DFT results

When ZrGe2O6 (P-31m) is calculated with DFT-r2SCAN, the E_f is -2.44 eV per atom. When Zr5InBi3 (P63/mcm) is calculated with DFT-r2SCAN, the E_f is -0.48 eV per atom. When Li2NiO3 (C2/m) is calculated with G0W0 with the Bethe-Salpeter equation (from r²SCAN), the lowest zero-momentum exciton energy E_X (G0W0/BSE) is 1.75 eV and the theoretical exciton binding energy included in the optical gap is 0.87 eV. We ran DFT-r2SCAN on Sr2NiRh3 (R-3m) and found that its net magnetization is 0.02 μ_B/atom. When LiH2SeI (Pmma) is calculated with r²SCAN+D4, the volume is 21.0 Å3/atom. We ran DFT-HSE06 on SrSn3Te4 (P4/mmm) and found that its theoretical E_g (direct) is 0.53 eV. When TaMoC (C2/m) is calculated with DFT-r2SCAN, the volume is 13.2 Å3/atom. When CsLaCdS3 (Cmcm) is calculated with r²SCAN+rVV10, without spin-orbit coupling, at 300 K, the electron DOS mass is 0.37 m₀ and the valence-band DOS effective mass is 8.30 m₀. We ran DFT-HSE06 on Vac(Te)^{0} in stannite Cu2ZnSiTe4 (Te-rich) and found that its E_f is 2.39 eV. We ran DFT-r2SCAN on TmCuGa3 (I4mm) and found that its volume is 17.1 Å3/atom. We ran DFT-r2SCAN on InTaS2 (P-6m2) and found that its bulk modulus K is 58 GPa. When Ca2PtO4 (Cmmm) is calculated with DFT-r2SCAN, the volume is 14.4 Å3/atom. When the (111) surface plane of NdMg2Ag (Fm-3m) is calculated with DFT-r2SCAN, the γ_surf is 0.88 J/m². When the (100) surface plane of TiV6W5 (Immm) (slab: large) is calculated with DFT-r2SCAN, the adsorption energy E_ads of H at the r2SCAN level is -1.12 eV, the r2SCAN-calculated adsorption energy E_ads for OH is -2.333 eV and the difference in adsorption energy (H minus OH) at the r2SCAN level is 1.21 eV. When MnCoGa (P-3m1) is calculated with DFT-r2SCAN, the shear modulus μ is 64 GPa and the E is 165 GPa. We ran DFT-r2SCAN on HoMn2Ge2 (I4/mmm) and found that its shear modulus μ is 50 GPa and its E is 127 GPa. When the (0001) surface of Cu3Si (P63/mmc) is calculated with DFT-r2SCAN, the r2SCAN-calculated energy of nondissociative adsorption of CO2 is -0.08 eV. When La16OsPd15Sb32 (I-42m) is calculated with r²SCAN+rVV10, the shear modulus μ is 31 GPa and the E is 82 GPa. We ran r²SCAN+rVV10 on Fe6CoSi (P4/mmm) and found that its bulk modulus K is 187 GPa. When K2NaInSb2 (Cmce) is calculated with DFT-r2SCAN (remark: no self-trapped carrier was found), the STH binding energy is 0.00 eV. We ran r²SCAN+rVV10 on the (11-1) surface plane of K3GeTe3 (C2/c) and found that its γ_surf is 0.30 J/m². We ran DFT-r2SCAN on the (10-11) surface plane of NbCrSi (P-62m) and found that its γ_surf is 2.45 J/m². We ran DFT-r2SCAN on NdNiGe3 (Cmmm) and found that its volume is 18.7 Å3/atom. When MgAl(HPO4)(PO4)·2H2O (P21) is calculated with DFT-r2SCAN, the ρ_calc is 2.46 g cm⁻³, the energy relative to competing phases is 8 meV per atom and the cohesive energy per atom is 4.87 eV per atom.